Calculated properties

Compound; Functional; Remark; Reaction energy with each species adsorbed separately [eV]
cleavage of hydrogen from surface-bound SiH4, with SiH3 and H both staying adsorbed, on NbSi2(10-12) terminated by silicon; rev-vdW-DF2; not checked against measurements; -0.51
the reaction SiH3SiH2SiH2* → SiH2SiH2* + SiH3* on Si-terminated Mo5Si3(110); RPBE//rev-vdW-DF2; "not checked against measurements; a bond is so stretched that an adsorbate may be little more than its pieces"; -1.12